First-principles data

Q: What does r2SCAN+rVV10 give for tetraarsenic triselenide [R3̄m]?
A: The elastic stiffness C11 is 124 GPa, the elastic stiffness C12 is 33.7 GPa, the elastic stiffness C13 is 28.0 GPa, the elastic stiffness C33 is 27.2 GPa, the elastic stiffness C44 is 24.4 GPa and the elastic stiffness C14 is 14.1 GPa.

Q: What does r2SCAN+rVV10 give for C₁₆H₁₂Cl₂O₄ [P1̄]?
A: The minimum carbon–hydrogen bond distance d_min is 1.08 angstrom, the minimum carbon–oxygen bond distance d_min is 1.21 angstrom, the d_NN(C–C) is 1.38 angstrom and the minimum carbon–chlorine bond distance d_min is 1.73 angstrom.

Q: What does r2SCAN give for Pd₄SnSb [C2/m]?
A: The lightness in the CIE L*a*b* color space is 78, the color coordinate a* is 3, the yellowness (b*) is 5 and the chroma in the CIE L*a*b* colour space is 5.

Task: estimate the r2SCAN result for Sr₂Y₂Sn₂O [I4/mmm].
Answer: solar absorptance α_s (opaque) 60 %, visible light transmittance of a 10 nm film 32 %, hyperbolic window width 0.00 eV and average interband contribution to Im(ε) in the 800–2500 nm range 12

Q: What does r2SCAN give for Sr2RhAg [P21/m]?
A: The hyperbolic window width is 0.00 eV and the average interband contribution to Im(ε) in the 800–2500 nm range is 27.

Q: What does HSE06 give for Tl₃Dy₂ErTe₆ [C2/m] (remark: 4f levels left out)?
A: The computed lowest direct bandgap is 1.57 eV, the computed fundamental gap including spin–orbit effects is 0.82 eV and the computed lowest direct bandgap including spin-orbit interaction is 1.32 eV.

Task: estimate the r2SCAN result for Ni3Ti-type HfPd₃.
Answer: Im ε_inter at ħω = 0.5 eV 10, Im ε_inter at ħω = 0.75 eV 8.4, Im ε_inter at ħω = 1 eV 11, Im ε_inter at ħω = 1.25 eV 16, Im ε_inter at ħω = 1.5 eV 17 and Im ε_inter at ħω = 2 eV 27

Q: What does r2SCAN+rVV10 give for C₇H₁₀S₂ [Fdd2]?
A: The Bader volume averaged over C sites is 9.0 Å^3, the Bader volume averaged over H sites is 6.2 Å^3 and the Bader volume averaged over S sites is 26.5 Å^3.

Task: estimate the r2SCAN result for MgIrPdZn [F4̄3m].
Answer: density of states at the Fermi level with spin-orbit coupling 0.33 per eV per atom

Task: estimate the r2SCAN+U result for KFe3(SO4)2(OH)6 [R-3m].
Answer: bulk modulus divided by modulus of rigidity 1.35, longitudinal elastic wave velocity (v_l) 5.84 km s⁻¹, speed of sound (transverse waves) 3.56 km s⁻¹, mean acoustic wave velocity 3.94 km s⁻¹, θ_Debye 540 K and κ_min 1.5 W/(m·K)

Q: What does r2SCAN give for Hf₄VBi₂ [I4/mcm]?
A: The real relative permittivity (n² − k²) at 633 nm is 15 and the imaginary part of the dielectric function at 633 nm is 25.

Q: What does r2SCAN+U give for RbUGeO₅ [C2/c]?
A: The Rb 4p electron count per atom (filled states) is 5.9, the Rb 4p-band center vs. VBM (occupied states) is -9.06 eV, the U 6d electron count per atom (filled states) is 1.6, the U 6d-band center vs. VBM (occupied states) is -3.76 eV, the U 5f electron count per atom (filled states) is 2.5 and the U 5f-band center vs. VBM (occupied states) is -1.47 eV.

Task: estimate the r2SCAN result for Y₂CoCu [Amm2].
Answer: Y 4d projected DOS at the Fermi level (states/eV per Y atom) 0.78, Co 3d projected DOS at the Fermi level (states/eV per Co atom) 0.57 and Cu 3d projected DOS at the Fermi level (states/eV per Cu atom) 0.068

Q: What does r2SCAN+rVV10 give for LiScTeSe [P3m1]?
A: The Sc 3d electron count per atom (filled states) is 1.6, the Te 5s electron count per atom (filled states) is 1.7, the Te 5s-band center vs. VBM (occupied states) is -10.75 eV, the Te 5p electron count per atom (filled states) is 4.9, the Te 5p-band center vs. VBM (occupied states) is -2.28 eV and the Se 4p electron count per atom (filled states) is 4.9.

Task: estimate the r2SCAN+rVV10 result for Ba₂Ca₂BiPO [I4mm].
Answer: computed lowest direct bandgap 0.60 eV and computed fundamental gap including spin–orbit effects 0.16 eV

Q: What does r2SCAN give for La₁₂Ni₆Au [Im3̄]?
A: The real relative permittivity (n² − k²) at 633 nm is -8.4 and the imaginary part of the dielectric function at 633 nm is 17.

Q: What does r2SCAN give for CaIr [P63/mmc]?
A: The Im ε_inter at ħω = 0.5 eV is 3.1, the Im ε_inter at ħω = 0.75 eV is 4.2, the Im ε_inter at ħω = 1 eV is 5.2, the Im ε_inter at ħω = 1.25 eV is 5.3, the Im ε_inter at ħω = 1.5 eV is 7.1 and the Im ε_inter at ħω = 2 eV is 11.

Task: estimate the r2SCAN shifted to the HSE06 gap result for SrZnAsH [P4/nmm].
Answer: computed onset–gap separation (E_onset − E_gap) 1.30 eV, absorption threshold for vertical transitions at α = 10 μm⁻¹ 3.10 eV, 589 nm absorption coefficient due to k-conserving transitions 0.12 per μm and photovoltaic efficiency limit of a 0.5 μm film from direct optical transitions 7.1 %

Q: What does r2SCAN give for Cu₂In [Fd3̄m] (remark: metallic, and in good metals electrons carry most of the heat)?
A: The electronic part of the thermal conductivity at 300 K derived from the electrical resistivity via the W–F law is 100 W/(m·K), the bulk modulus divided by modulus of rigidity is 2.15, the longitudinal elastic wave velocity (v_l) is 4.60 km s⁻¹, the speed of sound (transverse waves) is 2.47 km s⁻¹, the mean acoustic wave velocity is 2.75 km s⁻¹, the θ_Debye is 335 K and the κ_min is 0.89 W/(m·K).

Task: estimate the r2SCAN+rVV10 result for La₄SiTe₃ [P2/c].
Answer: minimum lanthanum–silicon bond distance d_min 3.01 angstrom and minimum lanthanum–tellurium bond distance d_min 3.20 angstrom

Q: What does r2SCAN+rVV10 give for Rb₂AcPuS₄ [P2/m]?
A: The local magnetic moment on Pu is 4.77 μ_B.

Task: estimate the r2SCAN result for K₄Mg₂PbSn [Amm2].
Answer: Bader volume averaged over K sites 27.2 Å^3, Bader volume averaged over Mg sites 21.4 Å^3, Bader volume averaged over Pb sites 82.8 Å^3 and Bader volume averaged over Sn sites 82.1 Å^3

Q: What does r2SCAN give for YSn₅ [Pmmn]?
A: The product of resistivity and electron mean free path along the least favourable axis is 21.1 ×10⁻¹⁶ Ω m².

Task: estimate the r2SCAN + SOC result for Nb₂Rh₂InSb [I4̄2d].
Answer: valence-band spin-splitting energy 0.00 meV, valence-band spin-splitting strength α_v 0.06 eV Å and conduction-band spin splitting Δ_c 0.00 meV